Calculated properties

crystal  system  theory  remark  result
RP-structured Ba3Zr2O7  stress-free, space group Cmcm, the ideal Ruddlesden-Popper cell's axes a ≤ b  DFT-LDA  this method missed its lab check; functionals give different space groups  unit-cell edge length a 4.149 Å; cell length b 4.149 Å; c 21.457 Å; cell volume divided by the number of formula units 184.70 Å^3
ZrO2 (polar orthorhombic, Pca2_1) co-doped with Y on 6.25% and Sc on 6.25% of cation sites, with charge-compensating vacancies on 3.12% of the O sublattice  stress-free, one quasi-random Zr28Y2Sc2O62 cell  DFT-LDA  not checked against measurements; a more distorted form of the stress-free polar phase is lower  unit-cell edge length a 5.198 Å; b-axis length 5.031 Å; lattice parameter c 5.070 Å
wurtzite AlN with 18.8% Zn on the cation sublattice compensated by V_N on 6.25% of N sites  stress-free, one quasi-random Al39Zn9N45 cell  r2SCAN meta-GGA  not checked against measurements  unit-cell edge length a 3.155 Å; lattice parameter c 5.039 Å
rs-Al0.67Sc0.33N with 8.33 cation% Mg and 8.33 cation% Hf  stress-free, one quasi-random Al24Sc16Hf4Mg4N48 cell  DFT-LDA  not checked against measurements  unit-cell edge length a 4.244 Å
2H AlCu3 martensite  with the a axis shorter than b  RPBE  -  lattice parameter along the a axis 4.280 Å; b-axis length 5.2605 Å; c 4.5825 Å
Ga-Lu co-doped wurtzite AlN with 4.17% Ga and 4.17% Lu on the cation sites  stress-free, one quasi-random Al44Ga2Lu2N48 cell  r2SCAN meta-GGA  not checked against measurements  unit-cell edge length a 3.136 Å; lattice parameter c 5.012 Å
layered hexagonal (held flat) GaN with B on 6.25% of the cation sites  stress-free, one quasi-random Ga45B3N48 cell  r2SCAN meta-GGA  not checked against measurements  unit-cell edge length a 3.227 Å; lattice parameter c 4.967 Å
HfO2 (polar orthorhombic, Pca2_1) co-doped with La on 6.25% and Al on 6.25% of cation sites, with charge-compensating vacancies on 3.12% of the O sublattice  stress-free, one quasi-random Hf28La2Al2O62 cell  HSE06 hybrid DFT  not checked against measurements; the polar phase is strongly distorted  unit-cell edge length a 5.271 Å; b-axis length 5.055 Å; lattice parameter c 5.100 Å